otherwise hydrogen-covered silicon (110) face, band of the wag of AsH2 bonded to Si (one mode per cell) at the reacting site after the step AsH3(g) → AsH2* + H* (at two bonded surface atoms (bare Si and bare Si)), 1.3 nm² cell by r2SCAN+rVV10 (remark: not checked against measurements; this method's intensities are noisy on Si and Ge, and weak ones by twofold or more; the product may have lower forms) -> infrared intensity per cell for polarization perpendicular to the surface 4.1 km/mol
α-cristobalite SiO2(101) with 4.9 single silanols per nm², band of the bend of OH bonded to Si (mixed with the motion of the slab's own bonds; Si-O stretch of OH bonded to Si; 2 modes per cell) at the reacting site before the step O-H* + Hf(NEtMe)4 → O-Hf(NEtMe)3* + HNEtMe, 1.6 nm² cell by PBEsol (remark: not checked against measurements) -> infrared intensity per cell for polarization perpendicular to the surface 11 km/mol